Calculated properties

We ran r²SCAN+rVV10 on Bi₂Hg₃Ba (space group P6/mmm) and found that its theoretical density is 10.42 g/cm³, its energy relative to competing phases is 203 meV per atom, its cohesive energy Ec is 1.78 eV/atom and its DOS at EF is 0.52 per eV per atom. When Sn₄CaTe₅ (space group I4/mmm) is calculated with optB86b-vdW, the theoretical density is 5.94 g/cm³ and the energy relative to competing phases is 9 meV per atom. When SnCdK₂O₄ (space group Pmn2₁) is calculated with r²SCAN+rVV10, the theoretical density is 4.15 g/cm³, the energy relative to competing phases is 116 meV per atom and the cohesive energy Ec is 3.85 eV/atom. When Rh₃Fe₄CoZn₄O₁₆ (space group C2/m) is calculated with HSE, the theoretical density is 6.20 g/cm³ and the energy relative to competing phases is 7 meV per atom. We ran r²SCAN on ZrHf₂B₆ (space group P6/mmm) and found that its theoretical density is 9.45 g/cm³, its energy relative to competing phases is -1 meV per atom, its cohesive energy Ec is 7.24 eV/atom and its DOS at EF is 0.09 per eV per atom. When Ga₄Na₂O₇ (space group P-31m) is calculated with r²SCAN+rVV10, the theoretical density is 4.95 g/cm³, the energy relative to competing phases is 53 meV per atom and the cohesive energy Ec is 4.71 eV/atom. When TiAl₂₄B₇N₃₂ (space group P1) is calculated with r²SCAN, the theoretical density is 3.25 g/cm³, the energy relative to competing phases is 225 meV per atom and the cohesive energy Ec is 5.85 eV/atom. We ran r²SCAN on SnRhTh (space group P-62m) and found that its theoretical density is 11.13 g/cm³, its energy relative to competing phases is -113 meV per atom, its cohesive energy Ec is 5.86 eV/atom and its DOS at EF is 0.22 per eV per atom. We ran r²SCAN+rVV10 on NO₃Br (space group P2₁2₁2₁) and found that its theoretical density is 3.08 g/cm³, its energy relative to competing phases is 37 meV per atom and its cohesive energy Ec is 3.05 eV/atom. When Ti2PtN (space group Cmcm) is calculated with GGA-PBEsol, the theoretical density is 10.22 g/cm³, the energy relative to competing phases is 9 meV per atom and the DOS at EF is 0.46 per eV per atom. When brannerite-type V₂ZnO₆ (space group C2/m) is calculated with r²SCAN, the theoretical density is 4.36 g/cm³, the energy relative to competing phases is 5 meV per atom and the cohesive energy Ec is 5.43 eV/atom. Experiment gives V2ZnO6 (C2) a density of 4350 kg/m³. When Cr₂C (space group Pnnm) (non-spin-polarized) is calculated with r²SCAN, the theoretical density is 6.68 g/cm³, the cohesive energy Ec is 4.80 eV/atom and the DOS at EF is 0.867 per eV per atom.